Within r2SCAN+rVV10, tetragonal LaInAs (P4/nmm) is found to have a density of 6.45 g/cm³, an energy above competing phases of 54 meV/atom, a cohesive energy of 4.48 eV/atom and a states at Fermi level of 0.30 per eV per atom. Within r2SCAN, Lu2Rh2O7 pyrochlore is found to have a magnetic moment of 0.18 μB/atom. Within HSE06+TS (on r2SCAN+rVV10's structures), triclinic LiVO2(OH)2 (P1) (scheme: MBD-FI, parts: layers) (remark: unreliable with an alkali metal) is found to have an exfoliation energy in HSE06+TS of 64.6 meV/Å². Within r2SCAN, hexagonal AcGe2 (P6/mmm) is found to have a volume of 26.4 Å³/atom.